ordered CuIn$_{0.5}$Al$_{0.5}$O$_2$ in C2/m, #12, +0.5% uniaxial deformation along [100]; DFT (PBEsol) (remark: doubtful); harmonic mean of the directional hole effective masses: 2.975 m_e; axial stress under uniaxial loading (tensile positive): 1.456 GPa
ilmenite-type zinc tin trioxide in R-3, #148; RPBE; harmonic mean of the directional hole effective masses: 2.683 m_e